First-principles data

We ran r²SCAN on planar-constrained hexagonal h-AlN with 16.7% of the cations replaced by Mg and 16.7% by Si (epitaxially strained to the (0001) plane of the wurtzite phase at -2% biaxial strain, single Al32Mg8Si8N48 SQS) (remark: not checked against measurements) and found that its film energy relative to the wurtzite-type film is 575.5 meV per formula unit.
We ran r²SCAN on planar-constrained hexagonal h-AlN with 16.7% of the cations replaced by Ca and 16.7% by Zr (epitaxially strained to the (0001) plane of the wurtzite phase at +2% biaxial strain, single Al32Ca8Zr8N48 SQS) (remark: not checked against measurements) and found that its film energy relative to the wurtzite-type film is 207.7 meV per formula unit.